{"compound": "dissociation of adsorbed Al(CH₃)₃ into adsorbed Al(CH₃)₂ and CH₃ on the Al/Sc-terminated Al₃Sc(111) surface bearing 2.5 acetylacetonate (acac) per nm²", "system": "2.03 nm² cell, acac: acetylacetonate", "method": "r2SCAN+rVV10//rev-vdW-DF2", "remark": "this method puts whole depositions too far uphill; the layer rearranges into a higher form than its reference, and a lower one may exist", "ΔE_rxn (species adsorbed separately) [eV]": -0.52}
{"compound": "ordered Hf₀.₅Zr₀.₅O₂", "space_group": "Pc, No. 7", "system": "pair made of a C-on-O substitution and a La-on-Hf substitution (C_O–La_Hf), polar orthorhombic phase, alternating Hf/Zr (001) layers, charge state -1, O site coordinated by 2 Hf (2.12–2.24 Å) and 2 Zr (2.15–2.26 Å)", "method": "r²SCAN", "mean Bader charge on 2 O atoms at 2.4 Å from the defect centre [e]": -1.33, "Bader charge on a single Hf atom at 2.6 Å from the defect centre [e]": 2.50, "Bader charge on a single Zr atom at 2.6 Å from the defect centre [e]": 2.49, "Bader charge on a single O atom at 2.7 Å from the defect centre, the lower of 2 distinct values there [e]": -1.30, "O QTAIM charge (single atom, 2.7 Å from the defect centre, higher-valued of 2 site types there) [e]": -1.21, "Bader charge on a single O atom at 2.8 Å from the defect centre [e]": -1.36}
{"compound": "nitrogen substituting for oxygen near the interface of amorphous HfO₂ on amorphous InGaZn₄O₇", "system": "at a depth of 1.9 Å in amorphous InGaZn₄O₇ from interface 2, with 1 Ga, 1 In and 2 Zn nearest neighbors", "method": "TASK", "remark": "one site in one model; the glass itself may hold the carrier; a nearby site is lower; a lower state of another sort isn't counted; includes a wider rearrangement of the stack; not converged with the cell's size; the same calculation in HSE06 missed its lab check", "+5/-1 CTL referenced to the VBM of amorphous InGaZn₄O₇ [eV]": 0.76}
{"compound": "gallium vacancy near the interface of HfO₂ with the (110) surface of GaAs", "system": "GaAs side of interface 2, 5.0 Å in, lower GaAs (110) face against HfO₂, 4 As first neighbours", "method": "HSE", "remark": "one site in one model; one charge is only metastable; the defect moves or rebonds away from this site; this method missed its lab check; includes rebonding", "E_T,vert(+2→+1) − E_V(GaAs) [eV]": 0.37, "lattice relaxation energy following the vertical +2 → +1 transition [eV]": 0.78, "ΔQ (+2/+1) [amu^½ Å]": 7.6}
{"compound": "slab model of the orthorhombic Pca21 Hf₀.₅Zr₀.₅O₂ (001) surface (free-standing, 6 cation layers)", "system": "polar axis c, Hf and Zr in alternate planes, 1×2 cell, with 2 × (OH⁻ added on the positive face and H⁺ added on the negative face), doped with 1 Ta for Hf and 1 N for O per 53 Å² cell, dopants in the outermost cation layer at the polarization's negative face", "method": "one-shot HSE06 on r2SCAN+rVV10 orbitals and geometries", "remark": "the same calculation in r2SCAN+rVV10 missed its lab check", "tantalum segregation energy relative to the mid-slab position, negative values favorable [eV per Ta]": -1.064}
{"compound": "Ru", "space_group": "P6₃/mmc, No. 194", "system": "brittle cleavage along a (0001) sheet of Co solutes occupying Ru lattice sites, Co coverage 7.9 atoms nm⁻² or 1 per 2 primitive 1×1 cells of the plane, no net cell charge, cut through a 2.13 Å interlayer gap, Co embedded in the bulk before separation", "method": "r²SCAN", "Co Bader charge [e]": 0.18, "minimum Co-Ru distance [Å]": 2.593, "atomic magnetic moment of cobalt [μB]": 1.65, "length increase ΔL perpendicular to the sheet [Å]": -0.16}
{"compound": "adlayer of HfCp on Hf/N-terminated HfN(100)", "system": "surface cell area 1.54 nm²", "method": "rev-vdW-DF2", "remark": "not checked against measurements", "average formation energy per adsorbate at a coverage of 0.6 nm⁻², relative to bulk Hf and gas-phase CH₄ and H₂ [eV]": 5.21, "average formation energy per adsorbate at a coverage of 2.6 nm⁻², relative to bulk Hf and gas-phase CH₄ and H₂ [eV]": 3.94, "average formation energy per adsorbate at a coverage of 3.9 nm⁻², relative to bulk Hf and gas-phase CH₄ and H₂ [eV]": 4.18, "average formation energy per adsorbate at a coverage of 4.5 nm⁻², relative to bulk Hf and gas-phase CH₄ and H₂ [eV]": 4.39, "average formation energy per adsorbate at a coverage of 5.2 nm⁻², relative to bulk Hf and gas-phase CH₄ and H₂ [eV]": 4.73}
{"compound": "In₂O₃ (amorphous)", "system": "In atom (bonded to 5 O; to 6 O without the defect; 2.55 Å from the defect) at an O vacancy holding one H (charge +1; as H on metal; the missing O was bonded to 4 In; nearest metals In at 2.2 Å, In at 2.3 Å, In at 2.3 Å, In at 2.6 Å and In at 3.9 Å)", "method": "HSE06 on r2SCAN geometries", "remark": "such values missed their lab check, which had only other elements; a learned potential made the glass", "¹¹⁵In nuclear quadrupole coupling constant (C_Q) [MHz]": -294}